Computed values

crystal; space group; functional; ΔH_f [eV per atom]
CuIr₂LiMn₄Pt₄; P4/mmm, No. 123; DFT-r2SCAN; -0.39